Simulation summary

HSE06 gives BaCa2P2 (P-3m1) (-1.5% uniaxial strain along [11-20]) a computed smallest direct gap of 2.216 eV, an energy relative to the unstrained cell of 1.345 meV/atom and a uniaxial stress, positive in tension of -0.840 GPa. PBE0 gives Pb4SSe2Te (R3m) a computed smallest direct gap of 1.462 eV. optB86b-vdW gives PbSrSb2O4Cl2 (Amm2) a computed smallest direct gap of 2.872 eV. HSE06 gives Li2KPS4 (I-42m) (using the KLi2AsS4 cell parameters) a computed smallest direct gap of 3.673 eV. HSE06 predicts that AuSiAs (R3m) (+1.5% [11-20] uniaxial strain) has a computed smallest direct gap of 1.952 eV. Experimentally, LaGaO3 (orthorhombic perovskite, Pnma) has a band gap of 4.4 eV. HSE06 predicts that rhombohedral LaGaO3 (R-3c) has a computed smallest direct gap of 5.614 eV. r2SCAN gives Cs2Al2As2S (C2/m) a computed smallest direct gap of 2.185 eV. r2SCAN+D4 gives HgMg4STe4 (R3m) a computed smallest direct gap of 1.156 eV. r2SCAN predicts that CaRbCsF4 (I4mm) has a computed smallest direct gap of 6.934 eV. LDA gives AlRbPH (P6_3mc) a computed smallest direct gap of 2.438 eV. PBE0 predicts that GeS2 (Fdd2) (+1.5% shear strain between [001] and [010]) has a computed smallest direct gap of 4.398 eV. B3PW91 gives Lu2MgGeO6 (R3) (using the MgIn2GeO6 cell parameters) a computed smallest direct gap of 6.484 eV.